Computed values

Al<sub>2</sub>AsSb (space group P-4m2) by LDA (VWN) → directional harmonic mean hole mass ⟨1/m<sub>h</sub>*⟩⁻¹ 0.174 m0
BaCdCr<sub>4</sub>O<sub>8</sub> (space group Imm2) by PBE+U → E<sub>form</sub> -1.98 eV/atom